Computed values

Compound	Space group	Case	Theory	Remark	Result
initially clean asymmetric-dimer Si(100)-p(2×2) with F added to a coverage of 8.5 × 10¹⁴ atoms/cm²	-	recoil ejection of F from the surface, kick along the outward normal to the F atom, which has 1 F-Si bond to the surface and is outermost, 1.18 nm² cell at 0 K, one trajectory after a recoil of 6.833 eV	r2SCAN molecular dynamics	-	backward pull on the F atom 6.78 fs into the trajectory 4.21 eV/Å; backward pull on the F atom 15.08 fs into the trajectory 3.23 eV/Å; backward pull on the F atom 25.89 fs into the trajectory 1.88 eV/Å; backward pull on the F atom 37.49 fs into the trajectory 1.07 eV/Å; backward pull on the F atom 54.84 fs into the trajectory 0.44 eV/Å; backward pull on the F atom 74.4 fs into the trajectory 0.17 eV/Å
(001) face of bare monoclinic WO$_3$	-	ordered monolayer of the carboxylic acid C5H10O2 (R-COOH → RCOO* + H*, R = butyl, H* on a surface anion), 3.69 molecules per nm², 2 per cell	BEEF-vdW on rev-vdW-DF2 geometries	this kind of calculation missed its lab check; such changes were mostly too negative; protons moved, so the layer isn't quite the equation's product	change in work function after coating, taken as the vacuum-level step with band bending neglected -1.89 eV
amorphous SiO2 with 4.1 OH per nm²	-	reaction [C3H8Si]H* + RuO4 → [C3H8Si]ORuO2(OH)* at a full inhibitor layer of (dimethylamino)trimethylsilane (bound by SiMe3(NMe2) + H* → SiC3H9* + C2H7N; 2.8 per nm²), 1.45 nm² cell	r2SCAN+rVV10	not checked against measurements; an unconfirmed saddle; one patch of a glass that a learned potential made; the slab has a lower form	apparent activation energy relative to the separated reactants 0.84 eV; ΔE‡ (from the adsorbed state) 1.29 eV
am-InGaZnO$_4$	-	Ga atom (neighbours O at 1.84, 1.84, 1.86 and 1.87 Å; nearest metal Zn at 3.09 Å), defect-free, quenched sample 1	LAK ΔSCF on r2SCAN geometries	not checked against measurements; a learned potential made the glass	ΔE$_B$(Ga 2p) with respect to the pristine-film Ga average -0.05 eV
EtSH adsorbed on fluorinated rutile TiO2(110), with 5.2 terminal F and 5.2 bridging F per nm²	-	coverage 0.87 per nm², intact	HSE06-D3//r2SCAN+rVV10	not checked against measurements; depends on the slab's thickness; the surface is metastable, as it has a lower form	E$_{ad}$ (negative values indicate attraction to the surface) -0.43 eV
wurtzite GaN	P63mc	vacancy of Ga next to a vacancy of N, in its lowest form at each charge	DFT (r2SCAN)	not checked against measurements	(0/−) charge transition level above the VBM 0.65 eV; d(E$_T$ − E$_V$)/dp, 0/-1 level -63 meV/GPa; pressure derivative of the (0/-1) level depth below the conduction-band minimum 99 meV/GPa
Si$_{0.5}$Ge$_{0.5}$(100)-(2×1), with one H on each dimer atom	-	etch step (*Ge)(*GeH)(*Si)SiH + HF(g) → (*Ge)(*GeH)(*Si)SiF + H2(g) (HF replacing H), at a site where one Si atom starts bonded to H at 1.49, Si at 2.36, Ge at 2.40, Ge at 2.45 Å, 1.22 nm² cell	transition-state theory on HSE06-D3(BJ)//r2SCAN+rVV10	r2SCAN+rVV10 missed its lab check on barriers; one random arrangement of the alloy	log10(rate/s⁻¹) per free site, from the gas at 1 Torr and 25 °C -16.8; log10(rate/s⁻¹) per free site, from the gas at 1 Torr and 250 °C -8.2; log10(rate/s⁻¹) per free site, from the gas at 1 Torr and 600 °C -3.5; log10 of the kinetic constant in s⁻¹ for the adsorbed molecule passing over the barrier at 25 °C -10.6; log10 of the kinetic constant in s⁻¹ for the adsorbed molecule passing over the barrier at 250 °C -0.8
RuAl	Pm-3m	randomly placed Cl atoms on Ru sites, 6.1 per 100 lattice sites, or 12% of the Ru sites	DFT-PBEsol	many defects may have changed form on relaxing	electronic density of states at the Fermi energy, N(E$_F$) 0.56 states/(eV atom)